Simulation summary

ZnNi4O5 [C2/m] by r2SCAN+U → mean linear thermal expansion at 300 K in the full quasi-harmonic approximation by r2SCAN+U 10.7 10⁻⁶/K, share of the positive part of the expansion at 300 K that modes with a negative Grüneisen parameter cancel, by r2SCAN+U 0.00 %